DFT results

Co1 Cu2 O6 Se1 (C2/c, #15) by r²SCAN+U → maximum spin moment within an atomic sphere 2.55 μ_B